Calculations on tetragonal TiZr<sub>2</sub>HfO<sub>8</sub> (P-42m) with HSE03 yield a calculated widest gap near the Fermi level of 4.776 eV and a calculated gap between filled and empty levels of 4.776 eV.
With PBE+D3, we obtain for a neutral indium-on-tellurium antisite (In<sub>Te</sub>) (next to 2 Bi, 2 In and 2 Sb) in a sheet of InBi<sub>2</sub>SbTe<sub>3</sub>Se<sub>3</sub> (20-site supercell) a calculated widest gap near the Fermi level of 0.345 eV and a calculated gap between filled and empty levels of 0.000 eV.